DFT results

Crystal & Symmetry & System & Theory & N(E) within ~0.4 eV of EF [states/eV per atom] \\
\hline
Ti6PdIn & Pm-3 & neutral titanium-on-palladium antisite defect, supercell size: 32 atoms & r²SCAN+SOC & 1.329 \\